{"formula": "gas-phase reaction RuO(OH)2F2 + H2O → RuO(OH)3F + HF", "xc": "transition-state theory with Eckart tunneling on r2SCAN-D4//ωB97X-D3(BJ)", "remark": "the same calculation in ωB97M-V missed its lab check on rates", "log10 of the high-pressure-limit rate constant (cm³ molecule⁻¹ s⁻¹) at 100 °C": -14.8, "log10 of the high-pressure-limit rate constant (cm³ molecule⁻¹ s⁻¹) at 200 °C": -14.6, "log10 of the high-pressure-limit rate constant (cm³ molecule⁻¹ s⁻¹) at 300 °C": -14.5, "log10 of the high-pressure-limit rate constant (cm³ molecule⁻¹ s⁻¹) at 400 °C": -14.3}
{"formula": "gas-phase reaction BBrI2 + HI → BI3 + HBr", "xc": "transition-state theory with Eckart tunneling on r2SCAN-D4//ωB97X-D3(BJ)", "remark": "the same calculation in ωB97M-V missed its lab check on rates", "log10 of the high-pressure-limit rate constant (cm³ molecule⁻¹ s⁻¹) at 100 °C": -24.3, "log10 of the high-pressure-limit rate constant (cm³ molecule⁻¹ s⁻¹) at 200 °C": -22.0, "log10 of the high-pressure-limit rate constant (cm³ molecule⁻¹ s⁻¹) at 300 °C": -20.5, "log10 of the high-pressure-limit rate constant (cm³ molecule⁻¹ s⁻¹) at 400 °C": -19.5}
{"formula": "gas-phase reaction SiHCl3 + (CH3)3CNH2 → SiHCl2NHC(CH3)3 + HCl", "xc": "transition-state theory with Eckart tunneling on r2SCAN-D4//ωB97X-D3(BJ)", "remark": "the same calculation in ωB97M-V missed its lab check on rates", "log10 of the high-pressure-limit rate constant (cm³ molecule⁻¹ s⁻¹) at 100 °C": -19.2, "log10 of the high-pressure-limit rate constant (cm³ molecule⁻¹ s⁻¹) at 200 °C": -18.5, "log10 of the high-pressure-limit rate constant (cm³ molecule⁻¹ s⁻¹) at 300 °C": -18.0, "log10 of the high-pressure-limit rate constant (cm³ molecule⁻¹ s⁻¹) at 400 °C": -17.6}
{"formula": "the gas-phase silylation CuI + SiH2Cl2 → Cu(SiHCl2) + HI", "xc": "transition-state theory with Eckart tunneling on PW6B95-D3(BJ)//ωB97X-D3(BJ)", "remark": "not checked against measurements", "log10 of the high-pressure-limit rate constant (cm³ molecule⁻¹ s⁻¹) at 100 °C": -24.0, "log10 of the high-pressure-limit rate constant (cm³ molecule⁻¹ s⁻¹) at 200 °C": -21.6, "log10 of the high-pressure-limit rate constant (cm³ molecule⁻¹ s⁻¹) at 300 °C": -20.0, "log10 of the high-pressure-limit rate constant (cm³ molecule⁻¹ s⁻¹) at 400 °C": -18.9}